Calculated properties

crystal & symmetry & method & remark & ΔH$_{mix}$ relative to TiPd$_{2}$ (I4/mmm) and HfPd$_{2}$ (I4/mmm) [meV per atom] \\
\hline
HfTiPd$_{4}$ & Cmmm, orthorhombic & LAK & doubtful: it includes the strain energy of another functional's geometry & 10.78 \\